Calculated properties

I-42d MgGeAs2(001) on Cmce Ba2PdF6(100) was studied in r²SCAN+rVV10, where its work of separation equals 1.21 J/m², its shortest distance across equals 1.91 Å and its interface dipole equals 1.01 eV.

the TiN–GaAs(110) interface was studied in r2SCAN, where its interface energy equals 1.77 J/m².

the NiAl–GaN(000-1) interface was studied in r2SCAN, where its interface energy equals 0.22 J/m².

Within r²SCAN with HSE06's opening, amorphous SiO2/largely crystalline HfO2 with a layer of Zr-Ti oxide containing 75% Zr and 25% Ti (remark: a learned potential made the glass) is found to have a calculated slab gap of 4.672 eV.

the BaSrTi2O6(100) [perovskite (110)]/AlP(110) interface was studied in r²SCAN+rVV10, where its work of separation equals 1.59 J/m², its shortest distance across equals 1.82 Å and its interface dipole equals -2.25 eV.

the AlInAs2(112) [zincblende (110)]/InSb(110) interface was studied in r²SCAN+rVV10, where its work of separation equals 0.63 J/m², its shortest distance across equals 2.65 Å and its interface dipole equals 0.23 eV.

the BeO(10-10)/LiI(100) interface was studied in r²SCAN+rVV10 with HSE06 band edges, where its valence offset (film less substrate) equals -2.82 eV and its conduction offset (film less substrate) equals 1.81 eV.

the YTe–6H-SiC(000-1) interface was studied in r²SCAN with HSE06 band edges (remark: this method failed its lab check), where its electron barrier equals 2.03 eV and its hole barrier equals 0.88 eV.